{"compound": "MoO2Cl2 adsorbed on fluorinated rutile SnO2(110) with 4.7 terminal and 4.7 bridging F per nm²", "system": "coverage 0.78 per nm², reacted: MoO2FCl2 (with F from the surface, on F and Sn)", "method": "ωB97M-V//r2SCAN+rVV10", "remark": "not checked against measurements; depends on the slab's thickness; other products may be lower", "reactive adsorption energy from the gas (negative if exothermic) [eV]": -0.72}
{"compound": "amorphous Si3N4 surface with 4.3 NH2 nm⁻² and 4.3 NH nm⁻²", "system": "tetrakis(dimethylamido)titanium adsorbed on a full inhibitor layer of acetylacetone (enol) (bound by Hacac + NH2* → C5H7O2* + NH3; 3.4 per nm²), 1.16 nm² cell, gas at 10 Pa", "method": "transition-state theory on HSE06-D3(BJ)//r2SCAN+rVV10", "remark": "not checked against measurements; one patch of a glass that a learned potential made; the slab has a lower form; with estimated vibrations", "log10 of the equilibrium fractional coverage by the intact molecule, ignoring reactions (250 °C)": -8.5}